DFT results

With r2SCAN+rVV10 with HSE06 band edges, we obtain for a substitutional Pt impurity at the Al site in tetragonal AlGaSb₂ (P4̄m2, #115) (an ordered alloy) (remark: a charge may not be stable; a further charge may be stable) a lowest stable charge state q of -2 e.

Calculations on interstitial Ta in tetragonal MgSe₂Zn (P4̄m2, #115) (an ordered alloy) with r2SCAN+rVV10 with HSE06 band edges (remark: a lower state may be missing) yield a lowest stable charge state q of 0.00 e.

With DD-RSH-CAM, we obtain for a substitutional W impurity at the B site in monoclinic Al₇BN₈ (Cm, #8) (an ordered alloy) (remark: the carriers may be the host's own; a charge may not be stable) a lowest stable charge state q of -3 e.

Calculations on interstitial Pt in rhombohedral O₆Pb₂TiZr (R3m, #160) with r2SCAN with HSE06 band edges (remark: a lower state may be missing; a further charge may be stable) yield a lowest stable charge state q of 0.00 e.

Calculations on interstitial Ru in tetragonal AlInP₂ (P4̄m2, #115) with r2SCAN with HSE06 band edges (remark: a lower state may be missing; a charge may not be stable) yield a lowest stable charge state q of -2 e.

With DD-RSH-CAM, we obtain for a substitutional Ir impurity at the Ba site in rhombohedral BaO₃Ti (remark: a further charge may be stable) a lowest stable charge state q of -1 e.

Calculations on interstitial Ar in monoclinic Al₇N₈Sc (Cm, #8) (an ordered alloy) with r2SCAN with HSE06 band edges (remark: the carriers may be the host's own; a lower state may be missing; a further charge may be stable) yield a lowest stable charge state q of 0.00 e.

Calculations on a substitutional Co impurity at the Ta site in ferroelectric LiO₃Ta (R3c, #161) with HSE06 (remark: a further charge may be stable; this method missed its lab check) yield a lowest stable charge state q of -3 e.